ilmenite-type cobalt titanium trioxide (0001) surface, terminated by Co over 3 O by r2SCAN+U → sphere-integrated magnetisation of the outermost cobalt atoms 2.41 Bohr magnetons
alpha-iron(II) sulphate (110) surface, terminated by a half-occupied layer of Fe over O by r2SCAN+U → sphere-integrated magnetisation of the outermost iron atoms 3.37 Bohr magnetons
GdCuGe in P63/mmc, (10-10) surface, ending in half a plane of Gd over CuGe by DFT (r2SCAN) → sphere-integrated magnetisation of the outermost gadolinium atoms 7.11 Bohr magnetons
double perovskite Ba₂CoWO₆ (111) surface, terminated by a half-occupied layer of Co over BaO₃ by r2SCAN+U → sphere-integrated magnetisation of the outermost cobalt atoms 2.33 Bohr magnetons
Cs₂IrCl₆ (dicesium hexachloroiridate) in Fm3̄m, (111) facet, terminated by Cs over 3 Cl by r2SCAN+rVV10 → sphere-integrated magnetisation of the outermost iridium atoms 0.57 Bohr magnetons
neodymium ytterbium sulfide NdYbS₃ in Cmcm, (100) facet, terminated by NdYbS₃ over NdYbS₃ by DFT (r2SCAN) (remark: 4f moments left out) → sphere-integrated magnetisation of the outermost ytterbium atoms 0.59 Bohr magnetons
cobalt rhodium selenide CoRh₂Se₄ in C2/m, (100) facet, terminated by a half-occupied layer of Co over 2 Se by DFT (r2SCAN) → sphere-integrated magnetisation of the outermost cobalt atoms 2.18 Bohr magnetons
ThCr2Si2-type BaCo₂As₂ (103) surface in I4/mmm, terminated by Co over As by DFT (r2SCAN) → sphere-integrated magnetisation of the outermost cobalt atoms 1.70 Bohr magnetons
FeHC₅O₄ (111̄) surface in C2/m, terminated by O over FeHC by DFT (r2SCAN) → sphere-integrated magnetisation of the outermost iron atoms 3.25 Bohr magnetons
ZnMnSi₂O₆ (010) surface in C2/c, terminated by Zn (out of ZnO₂) over 2 O (out of ZnO₂) and Mn by r2SCAN+U → sphere-integrated magnetisation of the outermost manganese atoms 4.00 Bohr magnetons
strontium cobalt molybdenum oxide Sr₂CoMoO₆ in C2/m, (201̄) facet, terminated by a half-occupied layer of Co over O by r2SCAN+U → sphere-integrated magnetisation of the outermost cobalt atoms 2.32 Bohr magnetons
UGeS in P4/nmm, (100) surface, ending in half a plane of UGeS over UGeS by DFT (r2SCAN) → sphere-integrated magnetisation of the outermost uranium atoms 2.48 Bohr magnetons
barium nickel osmium oxide Ba₂NiOsO₆ in Fm3̄m, (111) facet, terminated by a half-occupied layer of Ni over BaO₃ by DFT (r2SCAN) → sphere-integrated magnetisation of the outermost nickel atoms 1.41 Bohr magnetons, sphere-integrated magnetisation of the outermost osmium atoms 0.72 Bohr magnetons
Ce-Au-Zn compound CeAu₄Zn₂ in I4/mmm, (211) facet, terminated by Au over Zn by DFT (r2SCAN) → sphere-integrated magnetisation of the outermost cerium atoms 1.06 Bohr magnetons
chromium niobium sulfide CrNbS₅ in P2₁/m, (100) facet, terminated by S over S and S by r2SCAN+rVV10 → sphere-integrated magnetisation of the outermost chromium atoms 2.56 Bohr magnetons
Y2ScCrS6 in P21/c, (10-1) surface, ending in S over S and S by DFT (r2SCAN) → sphere-integrated magnetisation of the outermost chromium atoms 2.65 Bohr magnetons